IrRu2 in Pnma, no. 62 by DFT-r2SCAN => mean atoms-in-molecules (AIM) charge on Ru 0.16 e, mean atoms-in-molecules (AIM) charge on Ir -0.33 e
TlNa3At4 in Cmmm, no. 65 by r2SCAN+rVV10 => mean atoms-in-molecules (AIM) charge on Na 0.86 e, mean atoms-in-molecules (AIM) charge on Tl 0.51 e, mean atoms-in-molecules (AIM) charge on At -0.77 e
C3H8NNaO6S in P21/c, no. 14 by r2SCAN+rVV10 => mean atoms-in-molecules (AIM) charge on Na 0.91 e, mean atoms-in-molecules (AIM) charge on C 0.64 e, mean atoms-in-molecules (AIM) charge on O -1.35 e, mean atoms-in-molecules (AIM) charge on N -1.18 e, mean atoms-in-molecules (AIM) charge on H 0.39 e, mean atoms-in-molecules (AIM) charge on S 3.38 e
SnAu2La2Si in P3m1, no. 156 by DFT-r2SCAN => mean atoms-in-molecules (AIM) charge on La 1.64 e, mean atoms-in-molecules (AIM) charge on Au -1.19 e, mean atoms-in-molecules (AIM) charge on Sn -0.35 e, mean atoms-in-molecules (AIM) charge on Si -0.55 e
BaRh2Si9 in C2/c by DFT-r2SCAN => mean atoms-in-molecules (AIM) charge on Ba 1.32 e, mean atoms-in-molecules (AIM) charge on Rh -1.07 e, mean atoms-in-molecules (AIM) charge on Si 0.09 e
Mn2CoS4 in C2/m, no. 12 by DFT-r2SCAN => mean atoms-in-molecules (AIM) charge on Co 0.91 e, mean atoms-in-molecules (AIM) charge on Mn 1.31 e, mean atoms-in-molecules (AIM) charge on S -0.88 e
InNb3Ta2 in P4/mmm, no. 123 by DFT-r2SCAN => mean atoms-in-molecules (AIM) charge on Ta -0.07 e, mean atoms-in-molecules (AIM) charge on Nb 0.24 e, mean atoms-in-molecules (AIM) charge on In -0.60 e
Hg2Ga2IBr in Pmc21 by r2SCAN+rVV10 => mean atoms-in-molecules (AIM) charge on Hg -0.03 e, mean atoms-in-molecules (AIM) charge on Ga 0.57 e, mean atoms-in-molecules (AIM) charge on I -0.49 e, mean atoms-in-molecules (AIM) charge on Br -0.60 e
cesium tribromide in Pnma, no. 62 by r2SCAN+rVV10 => mean atoms-in-molecules (AIM) charge on Cs 0.85 e, mean atoms-in-molecules (AIM) charge on Br -0.28 e
C12H14N2OS in P-1, no. 2 by r2SCAN+rVV10 => mean atoms-in-molecules (AIM) charge on C 0.22 e, mean atoms-in-molecules (AIM) charge on H 0.08 e, mean atoms-in-molecules (AIM) charge on O -1.24 e, mean atoms-in-molecules (AIM) charge on N -1.33 e, mean atoms-in-molecules (AIM) charge on S 0.12 e
VNi2Te3 in P21/m, no. 11 by r2SCAN+rVV10 => mean atoms-in-molecules (AIM) charge on Ni -0.11 e, mean atoms-in-molecules (AIM) charge on V 1.15 e, mean atoms-in-molecules (AIM) charge on Te -0.31 e
Au2Cu3 in C2/m, no. 12 by DFT-r2SCAN => mean atoms-in-molecules (AIM) charge on Cu 0.28 e, mean atoms-in-molecules (AIM) charge on Au -0.42 e
GaMgSr3 in Cmcm, no. 63 by DFT-r2SCAN => mean atoms-in-molecules (AIM) charge on Sr 1.08 e, mean atoms-in-molecules (AIM) charge on Mg -1.16 e, mean atoms-in-molecules (AIM) charge on Ga -2.06 e
Ag2Zn5Ga4 in C2/m by DFT-r2SCAN => mean atoms-in-molecules (AIM) charge on Ag -0.20 e, mean atoms-in-molecules (AIM) charge on Zn 0.02 e, mean atoms-in-molecules (AIM) charge on Ga 0.07 e
NiCr2Ti3(PO4)6 in P1 by r2SCAN+U => mean atoms-in-molecules (AIM) charge on Ni 1.47 e, mean atoms-in-molecules (AIM) charge on Cr 1.60 e, mean atoms-in-molecules (AIM) charge on Ti 2.48 e, mean atoms-in-molecules (AIM) charge on P 3.90 e, mean atoms-in-molecules (AIM) charge on O -1.48 e
Ba5P2 in C2/c by r2SCAN+rVV10 => mean atoms-in-molecules (AIM) charge on Ba 0.79 e, mean atoms-in-molecules (AIM) charge on P -1.94 e
Y6SbP4 in Cmcm, no. 63 by DFT-r2SCAN => mean atoms-in-molecules (AIM) charge on Y 1.67 e, mean atoms-in-molecules (AIM) charge on Sb -1.96 e, mean atoms-in-molecules (AIM) charge on P -2.02 e
NbMn4In in F-43m by DFT-r2SCAN => mean atoms-in-molecules (AIM) charge on Nb 0.72 e, mean atoms-in-molecules (AIM) charge on Mn -0.17 e, mean atoms-in-molecules (AIM) charge on In -0.06 e
Sc4Pt7Si2 in Pbam by DFT-r2SCAN => mean atoms-in-molecules (AIM) charge on Sc 1.69 e, mean atoms-in-molecules (AIM) charge on Pt -1.27 e, mean atoms-in-molecules (AIM) charge on Si 1.08 e
ScMgRbCl6 in P-31c, no. 163 by r2SCAN+rVV10 => mean atoms-in-molecules (AIM) charge on Rb 0.89 e, mean atoms-in-molecules (AIM) charge on Mg 1.74 e, mean atoms-in-molecules (AIM) charge on Sc 2.03 e, mean atoms-in-molecules (AIM) charge on Cl -0.78 e
Zn6Pt5Ca3 in Pmmn, no. 59 by DFT-r2SCAN => mean atoms-in-molecules (AIM) charge on Ca 1.42 e, mean atoms-in-molecules (AIM) charge on Pt -1.22 e, mean atoms-in-molecules (AIM) charge on Zn 0.31 e
LaLiNa2Cl6 in R3, no. 146 by r2SCAN+rVV10 => mean atoms-in-molecules (AIM) charge on Na 0.88 e, mean atoms-in-molecules (AIM) charge on Li 0.92 e, mean atoms-in-molecules (AIM) charge on La 2.12 e, mean atoms-in-molecules (AIM) charge on Cl -0.80 e
Mn6(PO4)4·H2O in Cc by r2SCAN+U => mean atoms-in-molecules (AIM) charge on Mn 1.60 e, mean atoms-in-molecules (AIM) charge on H 0.62 e, mean atoms-in-molecules (AIM) charge on P 3.87 e, mean atoms-in-molecules (AIM) charge on O -1.55 e
Cu2RhZr in I-4m2, no. 119 by DFT-r2SCAN => mean atoms-in-molecules (AIM) charge on Zr 1.62 e, mean atoms-in-molecules (AIM) charge on Rh -0.97 e, mean atoms-in-molecules (AIM) charge on Cu -0.32 e